a collision-limit estimate on PBE0-D3(BJ) run on gas-phase reaction LaI3 → LaI2 + I (remark: not checked against measurements) finished: maximum possible log10 k∞ at 200 °C, k∞ in s⁻¹ = -24.6, maximum possible log10 k∞ at 300 °C, k∞ in s⁻¹ = -17.3, maximum possible log10 k∞ at 400 °C, k∞ in s⁻¹ = -12.3
a collision-limit estimate on r²SCAN-D4//PBE0-D3(BJ) run on gas-phase reaction ZnCl(OMe) → Zn(OMe) + Cl (remark: not checked against measurements) finished: maximum possible log10 k∞ at 200 °C, k∞ in s⁻¹ = -30.6, maximum possible log10 k∞ at 300 °C, k∞ in s⁻¹ = -22.3, maximum possible log10 k∞ at 400 °C, k∞ in s⁻¹ = -16.5
a collision-limit estimate on ωB97M-V//PBE0-D3(BJ) run on gas-phase reaction [Zn(SMe)2]2 → 2 Zn(SMe)2 (remark: not checked against measurements) finished: maximum possible log10 k∞ at 200 °C, k∞ in s⁻¹ = 4.8, maximum possible log10 k∞ at 300 °C, k∞ in s⁻¹ = 7.3, maximum possible log10 k∞ at 400 °C, k∞ in s⁻¹ = 9.1
a collision-limit estimate on ωB97M(2)//PBE0-D3(BJ) run on gas-phase reaction Ir(Me-amd)(cod) → Ir(cod) + Me-amd, Me-amd: N,N'-dimethylacetamidinato, cod: 1,5-cyclooctadiene (remark: not checked against measurements) finished: maximum possible log10 k∞ at 200 °C, k∞ in s⁻¹ = -33.3, maximum possible log10 k∞ at 300 °C, k∞ in s⁻¹ = -23.8, maximum possible log10 k∞ at 400 °C, k∞ in s⁻¹ = -17.2
a collision-limit estimate on r²SCAN-D4//PBE0-D3(BJ) run on gas-phase reaction Mg(acac)2(py) → Mg(acac)2 + pyridine, acac: acetylacetonato, py: pyridine (remark: not checked against measurements) finished: maximum possible log10 k∞ at 200 °C, k∞ in s⁻¹ = 11.3, maximum possible log10 k∞ at 300 °C, k∞ in s⁻¹ = 12.5
a collision-limit estimate on ωB97M(2)//PBE0-D3(BJ) run on the gas-phase reaction SiFCl3 → SiFCl2 + Cl (remark: not checked against measurements) finished: maximum possible log10 k∞ at 200 °C, k∞ in s⁻¹ = -34.2, maximum possible log10 k∞ at 300 °C, k∞ in s⁻¹ = -25.1, maximum possible log10 k∞ at 400 °C, k∞ in s⁻¹ = -18.8
a collision-limit estimate on ωB97M(2)//PBE0-D3(BJ) run on the gas-phase reaction VCl3(SMe) → VCl3 + SMe (remark: not checked against measurements) finished: maximum possible log10 k∞ at 200 °C, k∞ in s⁻¹ = -9.2, maximum possible log10 k∞ at 300 °C, k∞ in s⁻¹ = -4.4, maximum possible log10 k∞ at 400 °C, k∞ in s⁻¹ = -1.0
a collision-limit estimate on r²SCAN-D4//PBE0-D3(BJ) run on gas-phase reaction MoCl(OH)4 → Mo(OH)4 + Cl (remark: not checked against measurements) finished: maximum possible log10 k∞ at 200 °C, k∞ in s⁻¹ = -20.6, maximum possible log10 k∞ at 300 °C, k∞ in s⁻¹ = -13.9, maximum possible log10 k∞ at 400 °C, k∞ in s⁻¹ = -9.3
a collision-limit estimate on r²SCAN-D4//PBE0-D3(BJ) run on gas-phase reaction SnCl3(NEtMe) → SnCl3 + NEtMe (remark: not checked against measurements) finished: maximum possible log10 k∞ at 200 °C, k∞ in s⁻¹ = -3.9, maximum possible log10 k∞ at 300 °C, k∞ in s⁻¹ = 0.2, maximum possible log10 k∞ at 400 °C, k∞ in s⁻¹ = 3.1
a collision-limit estimate on r²SCAN-D4//PBE0-D3(BJ) run on gas-phase reaction CH3Cl → CH2Cl + H (remark: not checked against measurements) finished: maximum possible log10 k∞ at 200 °C, k∞ in s⁻¹ = -26.0, maximum possible log10 k∞ at 300 °C, k∞ in s⁻¹ = -18.4, maximum possible log10 k∞ at 400 °C, k∞ in s⁻¹ = -13.0
a collision-limit estimate on CCSD(T)//PBE0-D3(BJ) run on gas-phase reaction AgCl(PEt3) → AgCl + PEt3 (remark: not checked against measurements) finished: maximum possible log10 k∞ at 200 °C, k∞ in s⁻¹ = -3.5, maximum possible log10 k∞ at 300 °C, k∞ in s⁻¹ = 0.3, maximum possible log10 k∞ at 400 °C, k∞ in s⁻¹ = 2.9
a collision-limit estimate on CCSD(T)//PBE0-D3(BJ) run on the gas-phase reaction YCp2H → YCp2 + H (remark: not checked against measurements; the program warned about an electronic state) finished: maximum possible log10 k∞ at 200 °C, k∞ in s⁻¹ = -18.6, maximum possible log10 k∞ at 300 °C, k∞ in s⁻¹ = -12.6, maximum possible log10 k∞ at 400 °C, k∞ in s⁻¹ = -8.3
a collision-limit estimate on ωB97M-V//PBE0-D3(BJ) run on gas-phase reaction Mo(PhEt)(CO)3 → Mo(PhEt)(CO)2 + CO, PhEt: ethylbenzene (remark: not checked against measurements) finished: maximum possible log10 k∞ at 200 °C, k∞ in s⁻¹ = -4.3, maximum possible log10 k∞ at 300 °C, k∞ in s⁻¹ = -0.4, maximum possible log10 k∞ at 400 °C, k∞ in s⁻¹ = 2.4
a collision-limit estimate on CCSD(T)//PBE0-D3(BJ) run on gas-phase reaction [Li(OtBu)]2 → 2 Li(OtBu) (remark: not checked against measurements) finished: maximum possible log10 k∞ at 200 °C, k∞ in s⁻¹ = -9.3, maximum possible log10 k∞ at 300 °C, k∞ in s⁻¹ = -4.6, maximum possible log10 k∞ at 400 °C, k∞ in s⁻¹ = -1.3
a collision-limit estimate on ωB97M(2)//PBE0-D3(BJ) run on gas-phase reaction SeH(NH2) → SeH + NH2 (remark: not checked against measurements) finished: maximum possible log10 k∞ at 200 °C, k∞ in s⁻¹ = -9.3, maximum possible log10 k∞ at 300 °C, k∞ in s⁻¹ = -4.6, maximum possible log10 k∞ at 400 °C, k∞ in s⁻¹ = -1.4
a collision-limit estimate on CCSD(T)//PBE0-D3(BJ) run on gas-phase reaction SiH3(dmp) → SiH3 + dmp, dmp: 3-dimethylaminopropyl (remark: not checked against measurements) finished: maximum possible log10 k∞ at 200 °C, k∞ in s⁻¹ = -19.7, maximum possible log10 k∞ at 300 °C, k∞ in s⁻¹ = -12.8, maximum possible log10 k∞ at 400 °C, k∞ in s⁻¹ = -7.9
a collision-limit estimate on ωB97M(2)//PBE0-D3(BJ) run on gas-phase reaction [BH2Et]2 → 2 BH2Et (remark: not checked against measurements) finished: maximum possible log10 k∞ at 200 °C, k∞ in s⁻¹ = 5.3, maximum possible log10 k∞ at 300 °C, k∞ in s⁻¹ = 7.9, maximum possible log10 k∞ at 400 °C, k∞ in s⁻¹ = 9.7
a collision-limit estimate on r²SCAN-D4//PBE0-D3(BJ) run on gas-phase reaction LuBr3 → LuBr2 + Br (remark: not checked against measurements) finished: maximum possible log10 k∞ at 200 °C, k∞ in s⁻¹ = -32.2, maximum possible log10 k∞ at 300 °C, k∞ in s⁻¹ = -23.6, maximum possible log10 k∞ at 400 °C, k∞ in s⁻¹ = -17.5
a collision-limit estimate on ωB97M(2)//PBE0-D3(BJ) run on the gas-phase reaction WCl5(SH) → WCl5 + SH (remark: not checked against measurements; spin-orbit coupling is treated only roughly) finished: maximum possible log10 k∞ at 200 °C, k∞ in s⁻¹ = 1.9, maximum possible log10 k∞ at 300 °C, k∞ in s⁻¹ = 4.7, maximum possible log10 k∞ at 400 °C, k∞ in s⁻¹ = 6.6
a collision-limit estimate on ωB97M-V//PBE0-D3(BJ) run on gas-phase reaction ZrCp2(OMe)2 → ZrCp2(OMe) + OMe (remark: not checked against measurements) finished: maximum possible log10 k∞ at 200 °C, k∞ in s⁻¹ = -23.7, maximum possible log10 k∞ at 300 °C, k∞ in s⁻¹ = -16.2, maximum possible log10 k∞ at 400 °C, k∞ in s⁻¹ = -11.0
a collision-limit estimate on r²SCAN-D4//PBE0-D3(BJ) run on gas-phase reaction Zr(NH2)(OMe)3 → Zr(NH2)(OMe)2 + OMe (remark: not checked against measurements) finished: maximum possible log10 k∞ at 200 °C, k∞ in s⁻¹ = -29.7, maximum possible log10 k∞ at 300 °C, k∞ in s⁻¹ = -21.1, maximum possible log10 k∞ at 400 °C, k∞ in s⁻¹ = -15.1
a collision-limit estimate on ωB97M(2)//PBE0-D3(BJ) run on gas-phase reaction GeH3(NEt2) → GeH3 + NEt2 (remark: not checked against measurements) finished: maximum possible log10 k∞ at 200 °C, k∞ in s⁻¹ = -14.1, maximum possible log10 k∞ at 300 °C, k∞ in s⁻¹ = -8.4, maximum possible log10 k∞ at 400 °C, k∞ in s⁻¹ = -4.4
a collision-limit estimate on r²SCAN-D4//PBE0-D3(BJ) run on gas-phase reaction IrCp(CO)(PF3) → IrCp(PF3) + CO (remark: not checked against measurements) finished: maximum possible log10 k∞ at 200 °C, k∞ in s⁻¹ = -15.5, maximum possible log10 k∞ at 300 °C, k∞ in s⁻¹ = -9.6, maximum possible log10 k∞ at 400 °C, k∞ in s⁻¹ = -5.4
a collision-limit estimate on CCSD(T)//PBE0-D3(BJ) run on gas-phase reaction InMeF2 → InF2 + Me (remark: not checked against measurements) finished: maximum possible log10 k∞ at 200 °C, k∞ in s⁻¹ = -11.5, maximum possible log10 k∞ at 300 °C, k∞ in s⁻¹ = -6.3, maximum possible log10 k∞ at 400 °C, k∞ in s⁻¹ = -2.7